DFT results

- an isolated pair of neutral Zn and Cd atoms, lowest electronic state found: scalar-relativistic r2SCAN E_HOMO at R = 0.8 Å -5.82 eV, E_HOMO at R = 0.9 Å -5.79 eV, E_HOMO at R = 1 Å -5.49 eV, E_HOMO at R = 1.1 Å -4.66 eV, E_HOMO at R = 1.2 Å -4.41 eV, E_HOMO at R = 1.3 Å -4.16 eV